Computed values

crystal; system; theory; remark; E_form(q = +1) [eV]
interstitial hydrogen near the 4H-SiC(11̄00)/SiO₂ interface; 0.1 Å into the 4H-SiC from interface 1, bonded to 1 O at charge +1, bonded to 1 O at charge -1, Fermi level at the VBM of 4H-SiC, against H2 molecules; DFT (r2SCAN); "one site in one model; its depth differs with its charge; not checked against measurements"; -0.62